Computed values

With r2SCAN meta-GGA, we obtain for TlZnAlF6 [Imma, No. 74] an electron effective mass along [100] of 0.72 m0, an electron effective mass along b of 1.7 m0 and an effective mass of electrons along the crystallographic c axis of 3.6 m0.
With r2SCAN meta-GGA, we obtain for Ti2CBi [P63/mmc, No. 194] a reflectance at 450 nm of 44 %, a reflectance at 550 nm of 50 %, a reflectance at 633 nm of 56 % and a reflectance at 650 nm of 56 %.
Calculations on AgZrO(AsO4) [C2/c, No. 15] with r2SCAN meta-GGA yield a mean Bader basin volume V_Bader of Ag of 19.8 Å³, a mean Bader basin volume V_Bader of Zr of 10.1 Å³, a mean Bader basin volume V_Bader of As of 7.7 Å³ and a mean Bader basin volume V_Bader of O of 14.9 Å³.
With r2SCAN+rVV10, we obtain for Na4La2Br9 [P-3c1, No. 165] a spontaneous magnetization of 0.024 T.